First-principles data

compound & space group & method & calculated electronic band gap [eV] \\
\hline
Hf2BeP2 & P63/mmc & r²SCAN & 0.00 \\